First-principles data

When the reaction Ru(tmm)(CO)3 → Ru(tmm)(CO)2* + CO (Ru(tmm)(CO)3 = tricarbonyl(trimethylenemethane)ruthenium) at a full inhibitor layer of (3-aminopropyl)triethoxysilane (bound by APTES + H* → SiC7H18NO2* + C2H6O; 1.4 per nm²), less one molecule per cell, on amorphous SiO2 with 4.1×10¹⁴ OH/cm² (cell footprint 1.45 nm², gas pressure set to 10 Pa) is calculated with transition-state theory on ωB97M-V//r²SCAN+rVV10 (remark: not checked against measurements; one patch of a glass that a learned potential made; the slab has a lower form; with estimated vibrations), the log10 of the rate constant from the adsorbed state in s⁻¹ at 250 °C is -4.5. When the reaction O-[C3H9Si]* + HfCl4 → O-HfCl3* + [C3H9Si]Cl at a full inhibitor layer of (dimethylamino)trimethylsilane (bound by SiMe3(NMe2) + H* → SiC3H9* + C2H7N; 2.7 per nm²), less one molecule per cell, on amorphous Al2O3 with 7.2×10¹⁴ OH/cm² (cell footprint 1.11 nm², gas pressure set to 10 Pa) is calculated with transition-state theory on ωB97M-V//r²SCAN+rVV10 (remark: not checked against measurements; one patch of a glass that a learned potential made; the slab has a lower form; with estimated vibrations), the log10 of the rate constant from the adsorbed state in s⁻¹ at 250 °C is -3.4. We ran transition-state theory on rev-vdW-DF2//r²SCAN+rVV10 on the reaction O-[C4H12NSi]* + Ru(EtCp)2 → O-Ru(EtCp)* + [C4H12NSi]EtCp (Ru(EtCp)2 = bis(ethylcyclopentadienyl)ruthenium) at a full inhibitor layer of bis(dimethylamino)dimethylsilane (bound by SiMe2(NMe2)2 + H* → SiC4H12N* + C2H7N; 2.0 per nm²) on β-Si3N4(0001) with 6.0 OH and 6.0 NH per nm² (1.50 nm² cell, gas at 10 Pa) (remark: not checked against measurements; from a constrained structure, not a true saddle; the slab has a lower form; with estimated vibrations) and found that its log10 of the rate constant from the adsorbed state in s⁻¹ at 250 °C is -66.4.